1. RhTa (Pmma, #51), substitutional tungsten impurity at the tantalum site (WTa) (site 1 of 2), substitution level 1/12: r2SCAN electronic DOS in a window of about ±0.4 eV centered on the Fermi energy 0.745 states/eV per atom